When Ag$_{2}$CaGeSi in I4mm, tetragonal is calculated with GGA-PBEsol, the V/N is 19.1 Å3/atom.